Task: estimate the HSE06 result for the Ce_C defect in orthorhombic Si2CN4 (space group Aea2) (remark: this charge state isn't settled).
Answer: distance from the Ce atom to its nearest neighbour, N (charge 0) 1.92 Å, displacement of the Ce atom from the lattice site (charge 0) 1.56 Å, distance from the Ce atom to its nearest neighbour, N (charge -1) 2.04 Å, displacement of the Ce atom from the lattice site (charge -1) 1.76 Å, distance from the Ce atom to its nearest neighbour, N (charge -2) 2.08 Å and displacement of the Ce atom from the lattice site (charge -2) 1.83 Å